DFT results

La3Bi7(010) surface (Cmmm), slab thickness = 13.1 Å by r2SCAN+SOC -> density of states within about 0.2 eV of the Fermi energy 0.621 states/eV per atom
MoRu7(11-20) surface (P-6m2), slab thickness = 4.1 Å by r2SCAN meta-GGA -> density of states within about 0.2 eV of the Fermi energy 1.121 states/eV per atom
La3Ag4Sn2Ge2(110) surface (C2/m), slab thickness = 19.4 Å by r2SCAN meta-GGA -> density of states within about 0.2 eV of the Fermi energy 0.421 states/eV per atom
Pd6Sb2P (P-62m) by GGA-PBEsol -> density of states within about 0.2 eV of the Fermi energy 0.584 states/eV per atom